Simulation summary

| Formula | Space group | Method | Orbital-resolved DOS at EF for Pu 6d (eV⁻¹ per Pu atom) | Orbital-resolved DOS at EF for Pu 5f (eV⁻¹ per Pu atom) | Orbital-resolved DOS at EF for Ru 4d (eV⁻¹ per Ru atom) | Orbital-resolved DOS at EF for B 2p (eV⁻¹ per B atom) |
|---|---|---|---|---|---|---|
| RuPuB4 | Pbam | r2SCAN meta-GGA | 0.16 | 1.32 | 0.32 | 0.067 |